PBEsol run on Zn4Pt4Sr3 (space group I-43m) finished: formation energy = -0.58 eV/atom
LDA run on ZnAg2Ca3 (space group P4/mmm) (remark: doubtful: it includes the strain energy of another functional's geometry) finished: formation energy = -0.26 eV/atom
HSE06 run on monoclinic Y2O3 (space group C2/m) finished: formation energy = -3.69 eV/atom [observed: Y2O3 (Ia-3): formation enthalpy -3.951 eV/atom (298 K)]
optPBE-vdW run on Na6AsBi (space group P-6m2) (remark: doubtful: it includes the strain energy of another functional's geometry) finished: formation energy = -0.43 eV/atom
PET-MAD-S 1.6 (machine-learned potential) run on Sc5Sb4S (space group I4/mmm) finished: formation energy = -1.29 eV/atom
PET-OMAD-S (machine-learned potential) run on Au2Sr3Ge2 (space group C2/m) finished: formation energy = -0.66 eV/atom
MS0 run on BiBaSbO4 (space group C2/m) (remark: doubtful: it includes the strain energy of another functional's geometry) finished: formation energy = -1.87 eV/atom
HSE06 run on Al5NiPt2Ru2 (space group P4/mmm) (remark: doubtful: it includes the strain energy of another functional's geometry) finished: formation energy = -0.99 eV/atom
HSE06+D3(BJ) run on IrLi2I3Br3 (space group P1) finished: formation energy = -1.03 eV/atom
LDA run on ZrMg (space group P4/nmm) (remark: doubtful: it includes the strain energy of another functional's geometry) finished: formation energy = -0.01 eV/atom
PET-OMat-S (machine-learned potential) run on LiCuIn4As2S4 (space group Pmn21) finished: formation energy = -0.53 eV/atom
HSE06 run on laurionite-type SrHOI finished: formation energy = -1.99 eV/atom